| Crystal | Space group | Case | Method | Work function [eV] |
|---|---|---|---|---|
| Ni₃P | - | (001) slab, thickness of about 10 Å, with substitution of the outermost Ni by Pt | HISS | 4.65 |
| (110)-oriented AsN₂S₂Y₆ surface | No. 12 | 5.3 Å thick | HSE06 hybrid DFT | 3.00 |
| TiPd4 | I4/m | (110) surface, 8.7 Å film | DFT (PBEsol) | 4.53 |
| (100)-oriented La₂Ni₂Sn surface | No. 127 | 7.5 Å thick | DFT (PBEsol) | 2.62 |